Simulation summary

Formula & System & Method & Remark & Initial-state Ga 1s core-level binding energy shift relative to the Ga average in the defect-free film [eV] & Initial-state Ga 1s core-level binding energy shift relative to the same atom in the defect-free structure [eV] \\
\hline
amorphous InGaZnO4 (cooled at 3 K/ps) & Ga atom (bonded to 4 O; 2.43 Å from the defect) at interstitial H (charge -1; as a hydroxyl; nearest metals Ga at 2.4 Å, In at 2.5 Å, Zn at 2.6 Å, In at 2.6 Å and Ga at 3.5 Å) & r2SCAN & not checked against measurements; a learned potential made the glass; metals trap two of the electrons, and in HSE06 such forms are almost never as stable as charge +1; includes a lasting rearrangement of the glass; without the cell's charged background, about 0.2 eV higher per unit of positive charge; with the core hole its sign may differ & 0.58 & 0.58 \\